When cubic TcMoW2 (Fm-3m) is calculated with r²SCAN, the ΔH_f is 0.0 eV per atom.

We ran r2SCAN+rVV10 on Cs2W3Mo3Te3Se3 (P-6) and found that its ΔH_f is -0.6 eV per atom.

We ran r²SCAN on BiScCl6 (P-31c) and found that its ΔH_f is -1.8 eV per atom.

We ran HSE06 on monoclinic Ga3La2KGe5As4O2 (Pm) and found that its ΔH_f is -1.0 eV per atom.